compound, space group, case, theory, result
TiMo3N4, #221, -, DFT (r2SCAN), shear modulus 66 GPa; elastic modulus (E) 184 GPa
Ti2CoNi, P4/mmm, (110) surface, DFT (r2SCAN), work function 4.08 eV
SrPd2Ge2, I4/mmm, -, DFT (r2SCAN), density 7.44 g cm⁻³; decomposition energy (negative if stable) -30 meV atom⁻¹; cohesive energy 4.28 eV per atom; DOS at the Fermi level 0.53 per eV per atom
Mn2V3O8, #29, -, r2SCAN+U, net magnetization 1.00 Bohr magnetons per atom